Calculated properties

At the r2SCAN+rVV10 level, hydroxyl-terminated monoclinic-phase HfO2(-111) carrying 2.3 singly coordinated and 2.3 bridging OH groups per nm², after 3.1 OH groups per nm² were each replaced by one Cl (1.31 nm² supercell) shows an energy of the slab's highest occupied electronic state, with the vacuum level at zero of -7.19 eV and a LUMO energy of the slab with respect to the vacuum level of -2.71 eV.
At the r2SCAN+rVV10 level, polar o-HfO2 co-doped on the cation sublattice with La (6.25%) and Nb (6.25%) ((001) film, 0% epitaxial strain, one Hf28La2Nb2O64 SQS supercell) shows an effective coordination number around La of 6.8, an average bond length l_av of La of 2.368 Å, an effective coordination number around Hf of 6.7, an average bond length l_av of Hf of 2.133 Å, an effective coordination number around Nb of 6.4 and an average bond length l_av of Nb of 2.043 Å.
At the RPBE ΔSCF on r2SCAN+rVV10 geometries level, a surface Co atom (bonded to H and 9 Co; level with the adsorbate-free surface's top heavy atom; one of 2 alike) beside reacted trisilylamine (split into H8NSi3 (on Co) and H (on Co)) on bare Co(0001) slab (coverage 1.19 × 10¹⁴ cm⁻²) (remark: its lab check passed, but had no case like this; other products may be lower; about the mean of a spin-split line) shows an E_B(Co 2p3/2) − E_B(substrate Co 2p3/2) of -0.15 eV.
At the r2SCAN+rVV10 level, one CO2 molecule on free-standing monolayer h-BN with a triangular nine-atom hole (six B and three N) whose 9 rim atoms each carry one H shows a zero-point energy correction at the permeation transition state relative to the free gas of 0.014 eV.
At the r2SCAN+rVV10 level, a single K atom on free-standing graphene with a divacancy co-doped by N and O alternating over its 4 rim sites (at the top of the penetration barrier) (remark: the top is a crossing of two electronic states) shows a r_min(K–C) of 2.69 Å and an energy cost of deforming the sheet of 2.57 eV.
According to HSE06 (relaxed in HSE06), Cl on O's site in amorphous Ga-Zn oxide (Ga:Zn = 1:5) (at an O site originally bonded to Zn at 1.96 Å, Zn at 2.00 Å, Zn at 2.02 Å, Zn at 2.03 Å) (remark: a learned potential made the glass; not checked against measurements; one site in one model) has a ΔE for filling V_O with ½Cl2 (q = 0 → +1, E_F = E_CBM, negative if favorable) of -2.03 eV and a ΔE for filling V_O with ½Cl2 (q = +2 → +1, E_F = E_CBM, negative if favorable) of -3.28 eV.
At the optB88-vdW on rev-vdW-DF2 geometries level, an ordered monolayer of the carboxylic acid C7H6O2 (R-COOH → RCOO* + H*, R = phenyl, H* on a surface anion) on bare α-Al2O3(0001) (3.41 molecules per nm², 2 per cell) (remark: this kind of calculation missed its lab check; such changes were mostly too negative) shows a WF shift vs. uncoated substrate (flat-band vacuum-level step) of -1.27 eV.
According to r2SCAN, an O vacancy with 2 N in place of 2 O beside it near the interface of amorphous HfO2 on amorphous In2O3 (1.3 Å into the amorphous In2O3 from interface 1) (remark: one site in one model; one charge is only metastable; the glass itself may hold the carrier; a nearby site is lower; a lower state of another sort isn't counted; the same calculation in HSE06 missed its lab check) has a +3/+2 trap level above the valence band edge of amorphous In2O3 of -0.42 eV.
At the r2SCAN level, Sn2Cu2Sr (C2/m) (r2SCAN-optimized geometry with lattice parameters b < c < a) shows an average Fermi velocity of 7.81 ×10⁵ m/s.
According to rev-vdW-DF2, an antiparallel bilayer of MgCl2 on H-MoTe2 in AbA AcB stacking (sites lettered from the bottom, anions in capitals, strained to a common lattice) (remark: not checked against measurements) has an electrostatic potential step Δφ across the slab (vacuum above minus below) of 104.2 mV.
According to PBEsol, randomly distributed substitutional Ta on Si sites in tantalum disilicide (P6_222) (defect-to-lattice-site ratio 3.2:100, corresponding to 5% of the silicon positions) has a minimum interatomic distance r_min for Ta-Ta pairs of 2.68 Å, a closest Ta···Si contact of 2.55 Å and a minimum interatomic distance r_min for Si-Si pairs of 2.49 Å.
At the r2SCAN+rVV10 level, (0001)-oriented wurtzite Al0.67Sc0.33N between short-circuited silicon-terminated CoSi2(111) electrodes (8 cation planes thick, ordered alloy with zigzag chains of the rarer cation, fluorite-type CoSi2 strained to fit the film, abrupt single-domain model, planes counted from the interface that the polarization points away from) (remark: not checked against measurements; an electrode reconstructed) shows a mean cation Bader charge q_Bader in cation plane 1 of 2.21 e, a mean cation Bader charge q_Bader in cation plane 2 of 2.23 e, a mean cation Bader charge q_Bader in cation plane 3 of 2.23 e, a mean cation Bader charge q_Bader in cation plane 4 of 2.23 e, a mean cation Bader charge q_Bader in cation plane 5 of 2.23 e and a mean cation Bader charge q_Bader in cation plane 6 of 2.23 e.
According to PBEsol ΔSCF on r2SCAN+rVV10 geometries, a surface W atom (bonded to 10 W, and to Cl and Ti of the adsorbate; level with the adsorbate-free surface's top heavy atom; one of 4 alike) beside reacted TiCl4 (split into Cl2Ti (on W) and 2 × Cl (on W)) on bare W(110) (coverage 0.88 per nm²) (remark: its lab check passed, but had no case like this; other products may be lower) has an E_B(W 4f7/2) (E_F = 0, calibrated to one experimental line) of 31.14 eV and an E_B(W 4f7/2) − E_B(substrate W 4f7/2) of -0.26 eV.
At the HSE06 level, CsCl-type PdLu (geometry optimized at the r²SCAN level) shows a Sharvin conductance per unit area through the (001) plane of 0.797 ×10¹⁵ S/m², a Sharvin conductance per unit area through the (110) plane of 0.901 ×10¹⁵ S/m² and a Sharvin conductance per unit area through the (111) plane of 0.942 ×10¹⁵ S/m².
According to HSE06 band edges on the r2SCAN+rVV10 line-up, a short-circuited RuAl/KNbO3/RuAl (001) heterostructure with Ru-terminated RuAl and with KNbO3 in the tetragonal P4mm phase (thickness 17 cation planes, terminated by NbO2, RuAl in the CsCl structure strained to match the ferroelectric, abrupt junctions, single-domain state) (remark: this method missed its lab check; the electrode is strained by up to 5.8%; sensitive to the k-mesh; carriers spilled into the film in r2SCAN+rVV10, so barriers and fields reflect a pinned band edge, not the interface) has a conduction-band offset from the electrode Fermi level (P away from the interface) of 0.72 eV, an n-type Schottky barrier with polarisation pointing towards the interface of -0.16 eV, a Φ_p (P pointing away from the interface) of 2.18 eV and an E_F − E_V at the interface that the polarisation points towards of 3.07 eV.
According to r2SCAN, an O atom (bonded to 2 Ga and 1 Zn; 3.39 Å from the defect) at an O vacancy (charge +2; the missing O was bonded to 1 In and 2 Zn; nearest metals In at 2.2 Å, Zn at 2.4 Å, Zn at 2.5 Å, Ga at 2.7 Å and Ga at 2.8 Å) in InGaZnO4 with an amorphous structure (remark: not checked against measurements; a learned potential made the glass; without the cell's charged background, about 0.2 eV higher per unit of positive charge; with the core hole its sign may differ) has an initial-state oxygen 1s core-electron binding energy minus its mean value in the film without defects of 0.37 eV and a change in the atom's initial-state O 1s binding energy on introducing the defect of 0.42 eV.
At the r2SCAN+rVV10 level, the reaction O-H* + HfCpCl3 → O-Hf(C5H5)Cl2* + HCl (HfCpCl3 = trichloro(cyclopentadienyl)hafnium) at a full inhibitor layer of (dimethylamino)trimethylsilane (bound by SiMe3(NMe2) + H* → SiC3H9* + C2H7N; 2.8 per nm²) on amorphous SiO2 with 4.1 OH per nm² (1.45 nm² cell) (remark: one patch of a glass that a learned potential made; the slab has a lower form) shows a Bader charge of the reacting O atom at the transition state of -1.48 e, a Bader charge of the reacting H atom at the transition state of 0.51 e, a Bader charge of the reacting Hf atom at the transition state of 2.39 e and a Bader charge of the reacting Cl atom at the transition state of -0.58 e.
According to LAK on r2SCAN geometries, a Ga atom (bonded to 5 O; 3.75 Å from the defect) at interstitial H (charge -1; as a hydroxyl; nearest metals Zn at 2.6 Å, Zn at 2.6 Å, Zn at 2.6 Å, Zn at 2.7 Å and Zn at 2.7 Å) in amorphous GaZnO_x (Ga/Zn = 2/1) (remark: such values missed their lab check; a learned potential made the glass; metals trap two of the electrons, and in HSE06 such forms are almost never as stable as charge +1; includes a lasting rearrangement of the glass) has a ⁷¹Ga quadrupole coupling C_Q (eQV_zz/h) of -14.8 MHz.
According to rev-vdW-DF2 with HSE06 band edges, a C_{Zr} center in HZO (Cmmm) (chemical potentials referenced to the elemental phases) (remark: not checked against measurements) has a formation energy (E_F = E_g/2) of 9.14 eV and a favored charge state for the Fermi level at the gap center of 0.00 e.
According to ωB97M-V//ωB97X-D3(BJ), gaseous SiClI (name: chloroiodosilylene) has a multiplicity of the electronic ground state of 1.
According to optB88-vdW//r2SCAN+rVV10, the reaction MoCl5 → MoCl4* + Cl* at a full inhibitor layer of butanethiol (bound by BuSH → C4H9S* + ½ H2; 5.7 per nm²) on Ru(0001) (clean surface) (surface cell area 1.57 nm²) (remark: not checked against measurements; the inhibitors move aside, over an unknown barrier) has an E(adsorbed products) − E(separated reactants) of -1.18 eV.
At the PBE0-D3(BJ)//ωB97X-D3(BJ) level, electron-impact dissociative attachment of HfCl(OH)2 gas forming Hf(OH)2 and Cl⁻ (remark: not checked against measurements) shows an E_th (thermochemical, 0 K) of 1.74 eV.
According to B2GP-PLYP-D3(BJ)//ωB97X-D3(BJ), electron-impact cracking of TaF3Cl gas to TaF3⁺ + Cl + 2e⁻ (remark: not checked against measurements) has an E_th (thermochemical, 0 K) of 12.32 eV.
At the HSE06 on r2SCAN+rVV10 geometries level, a slab model of the orthorhombic Pca21 ZrO2 (101) surface (free-standing, 6 cation layers) (P ∥ c, 1×2 cell, 1 O²⁻ moved (P− face → P+ face) per 74 Å²) (remark: this method missed its lab check; the k-mesh can miss a band edge) shows an ionisation energy I from bulk E_v at the surface with positive bound charge of 7.58 eV and an ionisation energy I from bulk E_v at the surface with negative bound charge of 7.25 eV.